Computed values

formula & theory & remark & longest O-C bond length within the adsorbate [Å] & longest C-C bond length within the adsorbate [Å] \\
\hline
BH2OC(CH3)(CHC(CH3)(O)) adsorbed on Rh(100) & rev-vdW-DF2 & a lower, chelated state may have been missed; some starts fell apart, so it may be short-lived & 1.40 & 1.52 \\